GFN1-xTB (tight binding) gives trigonal Ga₂PAs (P3m1, #156) (-3% biaxial strain in the (10-10) plane) (remark: without LO-TO splitting) a maximum zone-center phonon frequency (no LO-TO splitting) of 332 cm^-1.